| crystal | space group | theory | result |
|---|---|---|---|
| Sr3Si2B6O16 | P-1 | r2SCAN | cv at 298 K 0.604 kJ/(kg K) |
| SmCoC2 | Cc | r2SCAN | net magnetic moment excluding 4f moments 0.00 μB per formula unit |